Calculated properties

- zincite (zinc oxide), Ag_Zn–Na_Zn center, charge -1, spin 1/2, about Cs symmetry, nucleus: Zn with 4 O at 1.92 to 1.98 Å, 3.11 Å from the atom with the most spin, mean of 2 alike: DD-PBE0 on HSE06 geometries (remark: sensitive to the k-mesh) quadrupole coupling eQVzz/h of ⁶⁷Zn -11.1 MHz, net spin on the atom (in its Voronoi cell) 0.003 electrons